* Zr6C5 [C2/m, no. 12], Ge_C (site 1 of 3), substituted fraction x = 1/15: DFT-PBEsol energy of substitution 2.55 eV
* NiNb3 [Pm-3n, no. 223], neutral V_Nb, cell size N_atoms = 32: DFT-r2SCAN density of states N(E) averaged over approximately EF ± 0.4 eV 0.996 states/eV per atom
* PtCa2Si [R3m, no. 160], Al_Pt, substituted fraction x = 1/7: DFT-HSE06 (remark: doubtful) energy of substitution 1.79 eV
* Mg2Ba2SiGe [Pmc2_1, no. 26]: rSCAN enthalpy of formation -0.48 eV/atom
* Ag5CdY3Sr6 [Cmmm, no. 65], close dopant pair: DFT-r2SCAN closest separation of the Cd atom pair 2.905 angstrom
* A15 PdV3: PBEsol+SOC density of states N(E) averaged over approximately EF ± 0.4 eV 1.351 states/eV per atom
* fluorite-type dysprosium dihydride, (110) slab, 3.7 Å thick film: DFT-PBEsol film thickness (nucleus to nucleus) 2.046 angstrom, shortest interatomic distance 2.175 angstrom
* RhU2C2 [I4/mmm, no. 139], (001) slab, 12.3 Å thick film: mBEEF (remark: doubtful) E_vac − EF 3.21 eV
* ScCrS3 [R-3]: v2-sregTM theoretical maximum gap around the Fermi energy 1.031 eV, theoretical HOMO-LUMO gap 1.031 eV
* Zn4Sc2MgCa [R-3m, no. 166], (10-10) slab, 5.4 Å thick film: DFT-HSE06 E_vac − EF 3.10 eV
* ordered Sn0.125Ge0.25Si0.625 [I-42m, no. 121]: optB88-vdW (remark: doubtful) effective mass of electrons 0.13 mₑ
* Sr2Fe2OSe2F2 [I4/mmm], (100) surface, 6.0 Å film: DFT-PBEsol E_vac − EF 3.81 eV
* TaAgCaS4 [Cmcm, no. 63]: HLE17 theoretical maximum gap around the Fermi energy 2.111 eV, theoretical HOMO-LUMO gap 2.111 eV
* Zn2Be2STe3 [Pmm2, no. 25]: DFT-r2SCAN hole effective mass (harmonic mean over directions) 0.318 mₑ
* CrV2S4Se2 [P3m1, no. 156], Br_Se (site 2 of 2), substituted fraction x = 1/8: DFT (LDA) (remark: doubtful: it includes the strain energy of another functional's geometry) energy of substitution 1.21 eV
* Hf5Fe4Cu [P4/mmm], (101) surface, 9.1 Å film: DFT-PBEsol density of states N(E) averaged over approximately EF ± 0.2 eV 0.758 states/eV per atom
* Pb3O4 (red lead) [Pbam, no. 55], (100) slab, 10.2 Å thick film: DFT-PBEsol surface energy σ 0.30 J/m²
* Ca2HgBr6 [C2/m], neutral Hg interstitial, 27-atom cell: rVV10 theoretical maximum gap around the Fermi energy 1.487 eV, theoretical HOMO-LUMO gap 0.723 eV
* AlCu2Rh2Ti3 [Pmm2, no. 25]: DFT-PBEsol density of states N(E) averaged over approximately EF ± 0.4 eV 0.891 states/eV per atom
* Sc4AsPSe2 [P2/m, no. 10]: DFT-r2SCAN density 4.590 g/cm^3, nearest-neighbor distance averaged over all atoms 2.670 angstrom, As–neighbour distance averaged over the 6 closest atoms 2.671 angstrom, P–neighbour distance averaged over the 6 closest atoms 2.622 angstrom
* WMo2S6, sheet: DFT-HSE06 theoretical maximum gap around the Fermi energy 2.132 eV, theoretical HOMO-LUMO gap 2.132 eV
* Ti8Ir2Ga [C2/m]: r²SCAN-L density of states N(E) averaged over approximately EF ± 0.4 eV 1.073 states/eV per atom
* Zr4TiIn3 [I4/mmm], (100) surface, 6.5 Å film: HSE03 theoretical bandgap energy 0.00 eV
* PtAg3 [R-3m]: EAM (force field) atomic volume 16.1 A^3/atom
* ordered IrI2.5Br0.5 [Cm, no. 8]: rVV10 atomic volume 32.6 A^3/atom
* Cu3Sn [P63/mmc], As substituting for Cu, 1 in 18: r²SCAN+SOC density of states N(E) averaged over approximately EF ± 0.4 eV 0.268 states/eV per atom
* Al4PAs2Sb [I-42m, no. 121]: DFT (LDA) hole effective mass (harmonic mean over directions) 0.267 mₑ
* Ga4V2Zr [I4/mmm, no. 139], (101) slab, 12.0 Å thick film: OFR2 (remark: doubtful: it includes the strain energy of another functional's geometry) surface energy σ 1.64 J/m²
* Ti2CaN3 [Immm, no. 71]: DFT-PBEsol incompressibility 180 GPa
* GaIr3Y2Si4 [P-4m2, no. 115]: DFT-r2SCAN unit-cell parameter a 4.083 angstrom, length of lattice vector c 10.10 angstrom
* β-Al2TiO5 [Cmcm], Cu substituting for Al, 1 in 12: DFT-HSE06 energy of substitution 7.89 eV
* NiCa2 [Pnma, no. 62]: BEEF-vdW (remark: doubtful: it includes the strain energy of another functional's geometry) enthalpy of formation -0.14 eV/atom